DFT results

We ran PBEsol on r²SCAN+rVV10 geometries on a shorted metal-ferroelectric-metal structure of Pca2_1 HfO$_{2}$(111) with Ru(0001) as top and bottom electrodes (6 cation planes thick, hcp Ru strained to fit the film, abrupt single-domain model, polarization counted from cubic fluorite, with 1 O removed for each outermost cation at its top interface, polarized away from the top interface) (remark: not checked against measurements; includes any change in the interface's reconstruction) and found that its uncorrected oxygen removal energy at the stoichiometric interface with respect to O$_{2}$ at 0 K is 3.89 eV per O removed.
When a shorted metal-ferroelectric-metal structure of Pca2_1 ZrO$_{2}$(111) with Ru(0001) as top and bottom electrodes (6 cation planes thick, hcp Ru strained to fit the film, abrupt single-domain model, polarization counted from cubic fluorite, with 1/2 O removed for each outermost cation at its top interface, polarized away from the top interface) is calculated with RPBE on r²SCAN+rVV10 geometries (remark: not checked against measurements; includes any change in the interface's reconstruction), the uncorrected oxygen removal energy at the stoichiometric interface with respect to O$_{2}$ at 0 K is 3.24 eV per O removed.
We ran spin-polarized r²SCAN+rVV10 on geometries relaxed without spin on a shorted FeCAP made of (001)-oriented Pca21 Hf$_{0.5}$Zr$_{0.5}$O$_{2}$ and (100)-oriented, oxygen-terminated IrO$_{2}$ electrodes (8 cation planes thick, ordered alloy, rutile IrO2 strained to fit the film, abrupt single-domain model, polarization counted from cubic fluorite, with 1 O removed for each outermost cation at its top interface, polarized toward the top interface) (remark: not checked against measurements; some inner layers became tetragonal or distorted; an electrode reconstructed; the reference film became distorted at an interface; includes any change in the interface's reconstruction) and found that its uncorrected oxygen removal energy at the stoichiometric interface with respect to O$_{2}$ at 0 K is 3.68 eV per O removed.